## cubic Sc4As3Se in Pm-3m, No. 221
MS1 results
volume per atom: 20.7 Å3/atom

## La6SnO12 in R-3, neutral O vacancy (next to 1 Sn), 38-atom cell, from the pure elements
AM05 results
remark: doubtful: it includes the strain energy of another functional's geometry
defect formation enthalpy ΔHf: -0.33 eV

## rhombohedral Zr2InN (11-20) surface in R-3m, No. 166, film 6.5 angstroms in thickness
HSE12s results
E_vac − EF: 3.18 eV

## monoclinic AcMnOTe2 in C2/m, No. 12
DFT (PBEsol) results
remark: not the ground state
lattice parameter a: 12.07 angstrom
cell parameter along the b axis: 4.160 angstrom
unit-cell parameter c: 9.154 angstrom

## CuAl2-type Ta2Ni in I4/mcm, No. 140, indium substitutional on tantalum, 1 out of 16
PET-MAD-S 1.6 (machine-learned potential) results
substitution energy: 0.78 eV

## tetragonal ordered Si0.5Ge0.5O2 in I-4, No. 82
hybrid DFT (HSE06) results
ρ: 2.877 g/cm³
average bond length from Si to its 4 closest atoms: 1.617 angstrom

## Al4PAsSb2 in I-4, Cd substituting for Al, 1 in 16
hybrid DFT (HSE06) results
computed widest DOS gap near the Fermi level EF: 1.518 eV
computed energy of the lowest unoccupied state relative to the highest occupied state: 0.000 eV

## monoclinic AlBrI2 in Cm, No. 8, neutral vacancy on the bromine sublattice, 36-atom simulation cell
r2SCAN+D3(BJ)-ATM results
total spin moment ms of the cell: 1 μB
largest local spin magnetic moment μ_spin: 0.325 μB

## orthorhombic Pd5NiGeSi2 in Amm2, No. 38
DFT (PBEsol) results
heat of formation: -0.65 eV per atom

## monoclinic TaWMo2Se8 in Cm, No. 8
GFN1-xTB (tight binding) results
density of states within about 0.4 eV of the Fermi energy: 0.401 states/eV per atom

## Ti6ZnBi in Pm-3, Ge substituting for Bi, 1 in 4
DFT (PBEsol) results
density of states within about 0.4 eV of the Fermi energy: 1.330 states/eV per atom

## tetragonal Y2Pt3CuGe4 in P-4m2, No. 115
HISS results
density of states within about 0.4 eV of the Fermi energy: 0.314 states/eV per atom

## trigonal Zr3C2N in P-3m1, No. 164
DFT (r2SCAN) results
lattice parameter a: 3.304 angstrom
unit-cell parameter c: 8.096 angstrom
ρ: 6.761 g/cm³
⟨dNN⟩: 2.316 angstrom
shortest interatomic contact: 2.295 angstrom

## monoclinic Rb2TcBr2I4 in C2/m, No. 12
hybrid DFT (HSE06) results
density of states within about 0.2 eV of the Fermi energy: 0.522 states/eV per atom

## Hf7TiMo2Ir6 in C2
DFT (PBEsol) results
heat of formation: -0.80 eV per atom

## orthorhombic Au3In4Sb2 in Immm, No. 71
PET-OMAD-S (machine-learned potential) results
volume per atom: 24.2 Å3/atom

## rock-salt KBr in Fm-3m, (001) surface, 9.8 Å film
mTASK results
VBM depth below vacuum: 6.31 eV
experiment: KBr (Fm-3m): ionisation energy = 8.37 eV (photoelectric threshold)

## hexagonal TaWSSe3 in P-6m2, No. 187, niobium substitutional on tantalum, 1 out of 6
r2SCAN+rVV10 results
lattice parameter a: 3.345 angstrom
unit-cell parameter c: 25.72 angstrom
average of the 6 shortest interatomic distances from the doping site: 2.530 angstrom
change in cell volume per atom: 0.015 %

## trigonal RbMgCrBr6 (11-20) surface in P312, No. 149, film 10.0 angstroms in thickness
DFT (r2SCAN) results
surface energy per unit area: 0.24 J/m2

## β-SiC
CAM-B3LYP results
computed widest DOS gap near the Fermi level EF: 5.396 eV
computed energy of the lowest unoccupied state relative to the highest occupied state: 5.396 eV
experiment: band gap = 2.2 eV (3C, bulk)

## tetragonal Ba2SrMgO in P4/mmm, No. 123, neutral vacancy on the magnesium sublattice, 30-atom simulation cell
hybrid DFT (HSE06) results
density of states within about 0.4 eV of the Fermi energy: 0.643 states/eV per atom

## Ca, (0001)-oriented film, ~13 Å thick, outermost Ca replaced by Sr
HISS+SOC results
computed band gap Eg: 0.00 eV

## trigonal Zr2NiAu3Al2 in P3m1, No. 156, neutral aluminum-on-nickel antisite, 32-atom supercell, elemental reference states
hybrid DFT (HSE06) results
remark: doubtful: it includes the strain energy of another functional's geometry
defect formation enthalpy ΔHf: 0.83 eV

## tetragonal PtPd9Bi2 in P4/mmm, No. 123, nickel substitutional on palladium (site 2 of 4), 1 out of 18
DFT (r2SCAN) results
lattice parameter a: 4.027 angstrom
unit-cell parameter c: 12.04 angstrom
average of the 12 shortest interatomic distances from the doping site: 2.845 angstrom
change in cell volume per atom: -1.005 %

## monoclinic Pt5Ge in C2/m, No. 12, neutral vacancy on the platinum sublattice (next to 3 Ge and 10 Pt), in the platinum-rich limit, using a cell of 36 atoms
MACE-MPA-0 (machine-learned potential) results
defect formation enthalpy ΔHf: 0.64 eV

## AuAg4In in C2/m, (100) surface, 13.0 Å film
DFT (r2SCAN) results
E_vac − EF: 4.16 eV

## tetragonal ordered Mo0.5W0.5Rh3Al2 in I4/mmm, No. 139
optPBE-vdW results
volume per atom: 14.0 Å3/atom

## AuNi5Se8 in I-4m2, Te substituting for Se (next to 1 Au and 3 Ni), 1 in 16
hybrid DFT (HSE06) results
density of states within about 0.4 eV of the Fermi energy: 0.442 states/eV per atom

## rhombohedral Au3SnBi3 (0001) surface in R-3, No. 148, film 11.3 angstroms in thickness
MACE-MPA-0 (machine-learned potential) results
surface energy per unit area: 0.25 J/m2

## orthorhombic Hf3AlP in Cmcm, No. 63
WC results
density of states within about 0.4 eV of the Fermi energy: 0.648 states/eV per atom

## orthorhombic Mg3S2Se in Immm, No. 71
HISS results
computed Eg (direct): 3.774 eV

## trigonal TaSi2 in P3212, No. 153, beryllium substitutional on silicon, 1 out of 18
HISS results
density of states within about 0.4 eV of the Fermi energy: 0.217 states/eV per atom